RuO₄ adsorbed on the clean Ta(110) surface, coverage 0.81 per nm², reacted: split into RuO (on Ta) and 3 × O (on Ta), 3 Ru-O bonds opened
functional: r2SCAN+rVV10
nonlocal dispersion contribution to the adsorption energy: -0.54 eV